DFT results

Q: What does r2SCAN give for substitutional copper on the strontium site in cubic STO (Pm-3m, no. 221)?
A: The net atomic charge of Cu from Bader analysis, defect charge state +1 is 1.26 e, the net atomic charge of Cu from Bader analysis, defect charge state 0 is 1.12 e and the net atomic charge of Cu from Bader analysis, defect charge state -1 is 0.76 e.

Task: estimate the PBE0-D3(BJ) result for the gas-phase reaction SiH3(NiPr2) → SiH2 + HNiPr2.
Answer: magnitude of the imaginary frequency at the transition state 1538 cm-1, breaking Si-H bond length in the transition state 1.600 Å, breaking Si-N bond length in the transition state 1.878 Å and forming N-H bond length in the transition state 1.403 Å